When orthorhombic AlInSeS₂ (Cmc2₁) is calculated with r2SCAN+rVV10, the modulus of rigidity is 20.8 GPa, the Young's modulus E is 52.7 GPa, the lateral contraction ratio ν is 0.27, the ρ_calc is 4.05 g/cm3, the K is 31.8 GPa and the universal elastic anisotropy index is 2.2.